Compound; System; Method; Remark; Result
gaseous Sn(OAc)2⁺; doublet, cation of: bis(acetato)tin; ωB97X-D3(BJ); -; "minimum Sn–O distance between central atom and ligand 2.086 Å; longest Sn–O distance from the central atom to a ligand 2.147 Å; smallest angle between two Sn–O bonds at the same Sn atom 62 °; maximum O-Sn-O angle 147 °"
W native oxide, modeled as a-WO3 with 4.1 OH/nm²; "reaction [C4H9S]* + MoCl5 → Cl* + [C4H9S]MoCl4 at a full inhibitor layer of butanethiol (bound by BuSH + OH* → C4H9S* + H2O; 4.1 per nm²), less one molecule per cell,, surface cell area 1.46 nm²"; rev-vdW-DF2//r2SCAN+rVV10; "not checked against measurements; one patch of a glass that a learned potential made"; overall energy change of reaction from isolated reactants to isolated products -0.24 eV
B-substituted Al0.75Sc0.25N in the layered hexagonal phase, kept flat, with B at 8.33% cation-site occupancy; in-plane lattice fixed to that of wurtzite (0001) at -1% biaxial strain, one Al32Sc12B4N48 special quasirandom structure; r2SCAN meta-GGA; not checked against measurements; film energy relative to the wurtzite-type film 254.6 meV per formula unit
fluorinated rutile SnO2(110), with 4.7 terminal F and 4.7 bridging F per nm²; "surface O atom (bonded to 3 Sn; 2.0 Å below the surface's top heavy atom; one of 12 alike)"; r2SCAN+rVV10; -; "d_min(O–Sn) 2.02 Å; longest O–Sn bond length 2.09 Å"